DFT results

PBE run on HfN3W2 in No. 10 finished: shortest distance from Hf to its first shell of neighbours = 2.215 Å, longest distance from Hf to its first shell of neighbours = 2.259 Å